crystal, case, method, cell length a [Å], unit-cell parameter c [Å], D_calc [g/cm^3], mean nearest-neighbour (NN) spacing [Å], minimum first-shell coordination distance d_min of Te [Å], longest Te bond length in the first coordination shell [Å], experiment
tetradymite-type Sb2SeTe2, (0001) plane strained biaxially by +0.75%, PBE+D3(BJ), 4.219, 29.06, 6.423, 2.994, 2.992, 2.992, "unstrained Sb2SeTe2 (tetradymite type, R-3m): a = 4.188, c = 29.937 Å"